Al(CH3)2 on NiAl(110) with mixed Al/Ni termination and an iPr-dad precoverage of 1.2 per nm², 1.64 nm² cell, iPr-dad: 1,4-diisopropyl-1,4-diazabutadiene by r2SCAN+rVV10//rev-vdW-DF2 (remark: the same calculation in rev-vdW-DF2 missed its lab check on clean surfaces) => ΔE_f (vs. Al(s), CH4(g), H2(g)) 0.04 eV
pristine (111) facet of Al, ordered monolayer of the alcohol C12H26O (R-OH → RO* + ½ H2, R = dodecyl), coverage 4.15 molecules nm⁻², 2 per surface cell by rev-vdW-DF2 (remark: this kind of calculation missed its lab check; such changes were mostly too negative; a thicker slab binds a little more weakly) => change in work function after coating (Δφ) -0.84 eV
4H-SiC (P63mc), oxygen at an interstitial site neighboring beryllium substituting for silicon, 4H polytype, charge state 0, point group Cs by RPBE at r2SCAN's lattice => Be–O bond length at the defect (96-site supercell, single k-point) 1.513 Å
beta-Si3N4, titanium substituting for silicon neighboring a silicon-on-nitrogen antisite defect, most favourable atomic arrangement for each defect charge by r2SCAN meta-GGA (remark: the spin is unsure; the supercell may bias an open shell's anisotropy; not checked against measurements) => P_min (q = +2, E_F at VBM), lowest principal value of the elastic dipole tensor P_ij (P > 0 for expansion) -1.2 eV, middle eigenvalue of the elastic dipole tensor, charge state +2, E_F at the valence band maximum (positive for lattice expansion) 0.1 eV, largest principal elastic dipole component, q = +2, Fermi level referenced to and set at the VBM (positive sign for lattice dilation) 16.1 eV
alpha-quartz SiO2 (P3221), S on O's site next to interstitial O, charge -1, spin 1/2, about C1 symmetry, nucleus: O with 2 Si at 1.60 to 1.64 Å, 3.03 Å from the atom with the most spin by HSE06 hybrid DFT (remark: this charge is never the stable one) => principal component of A(¹⁷O) with the smallest absolute value -0.57 MHz, ¹⁷O A-tensor eigenvalue of intermediate magnitude -0.66 MHz, principal component of A(¹⁷O) with the largest absolute value -5.13 MHz, core contribution to the ¹⁷O Fermi contact term 0.95 MHz
VSi2 (P6222), bound P–vacancy pair, with the vacancy on the V site,, P with 8 Si and 4 V neighbors, one Si having left its site to become an antisite on the V sublattice, including vacancy formation, P from PH3 with H2 as by-product, V chemical potential from pure V by r2SCAN meta-GGA (remark: not checked against measurements) => energy of solution ΔE_sol (ZPE not included) 4.43 eV, dissolution energy including zero-point vibrational energy 4.25 eV
(110)-oriented silicon with hydrogen surface termination outside the reaction site, band of the symmetric B-Cl stretch of Cl bonded to B (mixed with the motion of the slab's own bonds; Si-B stretch of B bonded to two Cl and Si; the lower in wavenumber of 2 such; one mode per cell) at the reacting site after the step BCl3(g) → BCl2* + Cl* (at two bonded surface atoms (bare Si and bare Si)), cell area 1.3 nm² by DFT (PBEsol) (remark: the product may have lower forms) => mean length of the bonds involved in the stretch 1.746 Å
the gas-phase ligand exchange Rh(hfac)(CO)2 + SiH2Cl2 → RhH(CO)2 + SiHCl2OC(CF3)(CHC(CF3)(O)), hfac: hexafluoroacetylacetonate by transition-state theory with Eckart tunneling on PW6B95-D3(BJ)//ωB97X-D3(BJ) (remark: not checked against measurements) => log10 of the high-pressure-limit rate constant (cm³ molecule⁻¹ s⁻¹) at 100 °C -27.2, log10 of the high-pressure-limit rate constant (cm³ molecule⁻¹ s⁻¹) at 200 °C -24.8, log10 of the high-pressure-limit rate constant (cm³ molecule⁻¹ s⁻¹) at 300 °C -23.2, log10 of the high-pressure-limit rate constant (cm³ molecule⁻¹ s⁻¹) at 400 °C -22.1
nitrided SiO2/4H-SiC (polar faces), O vacancy (charge 0; 3.9 Å into the amorphous SiO2 from the interface at the Si face (0001) of 4H-SiC; nearest its centre are Si at 1.5 Å, Si at 1.6 Å and O at 2.5 Å) in a stack by PBEsol on HSE06 geometries (remark: atoms' shifts narrowly missed their lab check; one small model of the interface) => initial-state shift in the 1s binding energy of one nitrogen atom caused by the defect centered 3.0 Å away 0.00 eV, initial-state shift in the 1s binding energy of one oxygen atom caused by the defect centered 3.2 Å away 0.02 eV, initial-state shift in the 1s binding energy of one oxygen atom caused by the defect centered 3.3 Å away 0.09 eV, initial-state shift in the 2p binding energy of one silicon atom caused by the defect centered 3.6 Å away -0.01 eV, initial-state shift in the 2p binding energy of one silicon atom caused by the defect centered 3.8 Å away -0.05 eV, initial-state shift in the 1s binding energy of one oxygen atom caused by the defect centered 3.9 Å away 0.06 eV
Ag at the Σ13 (510)[001] symmetric tilt grain boundary in bcc Mo, substituting for Mo, 3.95 solute atoms per nm² by LAK + Landauer transport (remark: the same calculation in r2SCAN missed its lab check on pure metals' clean boundaries; may not be converged) => segregation-induced change in GB specific resistance 0.476 fΩ m², resistance-area product 1.10 fΩ m², average electron reflection coefficient 56.8 %, Landauer G/A 0.5162 ×10¹⁵ S/m²
amorphous In-Zn-O with In:Zn = 1:2, In atom (bonded to 6 O; 2.18 Å from the defect) at an O vacancy holding one H (charge +1; as H on metal; the missing O was bonded to 2 In and 2 Zn; nearest metals Zn at 1.9 Å, In at 2.1 Å, In at 2.2 Å, Zn at 2.7 Å and Zn at 3.4 Å) by r2SCAN meta-GGA (remark: such values missed their lab check, which had only other elements; a learned potential made the glass; includes a lasting rearrangement of the glass) => nuclear quadrupole interaction constant C_Q(¹¹⁵In) 169 MHz, asymmetry parameter η of the electric field gradient tensor 0.25
reconstructed m-HfO2(001) (initially bare) with 0.9 per nm² of O→2 Br substitutions, recoil ejection of Hf from the surface, kick along the outward normal to the Hf atom, which has 5 Hf-O and 1 Hf-Br bonds to the surface and lies 1.92 Å below the highest atom, 1.06 nm² cell at 0 K, one trajectory after a recoil of 14.96 eV, the departing fragment being the kicked atoms with any ligands that hung on them, less any that have broken away by r2SCAN molecular dynamics (remark: may be off, as the trajectory didn't conserve energy well) => inward force on the departing fragment at 132.54 fs -0.23 eV/Å, inward force on the departing fragment at 175.61 fs 1.35 eV/Å, inward force on the departing fragment at 230.59 fs -1.13 eV/Å, inward force on the departing fragment at 283.27 fs 1.67 eV/Å, inward force on the departing fragment at 346.27 fs -1.76 eV/Å